DFT results

formula	symmetry	case	method	mean outward relaxation of the nearest neighbours around the defect [Å]	maximum change in position of a host atom [Å]
Cu3Au-type TiZn₃	-	neutral vacant Zn site (Va_{Zn}), 32-site supercell	PBEsol	-0.007	0.045
TaSiC2	P63mc	neutral Ta-on-Si antisite, 32-atom cell	PBEsol	0.123	0.144
ordered Al₀.₈Ga₀.₂N	R3m, rhombohedral	neutral vacant Al site (Va_{Al}) (site 2 of 4), 40-site supercell	PBEsol	0.238	0.256
RuIr3O8	Cmmm	neutral Ru-on-Ir antisite (site 1 of 2), 24-atom cell	PBE	-0.012	0.014
ordered InP₀.₅As₀.₅	R3m, rhombohedral	neutral As antisite on the In site (As_{In}) (next to 1 As and 3 P), 32-site supercell	PBE	-0.030	0.079
Nowotny–Juza lithium zinc nitride	-	neutral vacant N site (Va_{N}), 48-site supercell	PBE	0.050	0.115
cubic spinel cadmium indate	-	neutral vacant In site (Va_{In}), 28-site supercell	PBE	0.250	0.274
ZnSnS3	R3c	neutral Zn vacancy, 30-atom cell	PBE	0.009	0.189
NaCl-type rubidium bromide	-	neutral vacant Rb site (Va_{Rb}), 32-site supercell	PBEsol	0.113	0.113
Si₃CGe₂	P3m1, trigonal	neutral vacant C site (Va_{C}), 24-site supercell	PBEsol	-1.291	1.291
SbSeBr	Pnma	neutral Se-on-Br antisite, 24-atom cell	PBE+D3(BJ)	-0.157	0.159
gallium aluminum nitride GaAl₂N₃	Cmc2₁, orthorhombic	neutral vacant N site (Va_{N}) (site 2 of 3), 48-site supercell	PBEsol	-0.054	0.129
IrSeTe	R3, rhombohedral	neutral vacant Se site (Va_{Se}) (site 2 of 2), 24-site supercell	PBE	0.004	0.354
perovskite cesium cadmium fluoride	-	neutral vacant F site (Va_{F}), 35-site supercell	PBE	0.035	0.124
W₃Ge₂Si₄	Fmm2, orthorhombic	neutral vacant W site (Va_{W}) (next to 2 Ge and 8 Si), 27-site supercell	PBEsol	-0.028	0.107
Si2GeSn	P3m1	neutral Si-on-Sn antisite, 36-atom cell	r2SCAN	-0.173	0.178
Sb₃As	R3̄m, rhombohedral	neutral vacant As site (Va_{As}), 32-atom supercell at +1.5% (0001) epitaxial strain	PBE	-0.486	0.487
ordered Sn₀.₅Ge₀.₅Te	Pm, monoclinic	neutral Te antisite on the Ge site (Te_{Ge}) (site 1 of 2), 24-site supercell	PBEsol	0.129	0.282
ordered Ge₁.₅Si₁.₅N₄	Imm2, orthorhombic	neutral vacant N site (Va_{N}) (site 2 of 4), 28-site supercell	r2SCAN	0.006	0.127
InGaPAs	R3m, rhombohedral	neutral vacant Ga site (Va_{Ga}), 28-site supercell	PBE	-0.207	0.295
ZnHgSeTe	R3m, rhombohedral	neutral Te antisite on the Se site (Te_{Se}), 28-site supercell	PBE	0.132	0.136
Al₆P₅As	P3m1, trigonal	neutral vacant Al site (Va_{Al}) (site 3 of 6), 48-site supercell	PBEsol	-0.167	0.197
LaCo2C2	I4/mmm	neutral La vacancy, 25-atom cell	PBEsol	-0.056	0.379
GaAlPAs	Pmm2	neutral Ga-on-As antisite, 32-atom cell	r2SCAN	0.017	0.193
ordered Sn₀.₇₅Ge₀.₂₅O₂	Cmmm, orthorhombic	neutral vacant O site (Va_{O}) (site 3 of 3), 24-site supercell	PBE	-0.055	0.168
sodium bismuth niobium oxide Na₂BiNbO₆	R3, rhombohedral	neutral vacant Na site (Va_{Na}) (site 1 of 2), 30-site supercell	PBEsol	0.090	0.141
ordered Ta₀.₂₅Nb₀.₇₅Sb	Pmm2, orthorhombic	neutral vacant Sb site (Va_{Sb}) (site 4 of 4), 32-site supercell	PBE	-0.168	0.198
Sn4Ge2Se3Te3	Pm	neutral Se vacancy (site 1 of 3), 24-atom cell	r2SCAN	-0.236	1.562
Cs3P2Cl9	P-3m1	neutral P vacancy, 28-atom cell	r2SCAN	0.208	0.479
InAlPAs	Pmm2, orthorhombic	neutral As antisite on the In site (As_{In}), 32-site supercell	PBE	-0.008	0.046
ZnCdSe2	R3m	neutral Cd vacancy, 28-atom cell	PBEsol	-0.292	0.357
Al₃Sn intermetallic	I4/mmm, tetragonal	neutral vacant Sn site (Va_{Sn}), 32-site supercell	r2SCAN	-0.208	1.151